crystal & space group & system & functional & remark & minimum Ni–P interatomic distance in charge state +1 [Å] & displacement of Ni from the lattice site in charge state +1 [Å] \\
\hline
ordered In$_{0.25}$Al$_{0.75}$P & P$\bar{4}$3m, No. 215 & nickel atom occupying an indium lattice site (Ni$_\text{In}$), an ordered alloy & r²SCAN & this charge state isn't settled & 2.25 & 0.02 \\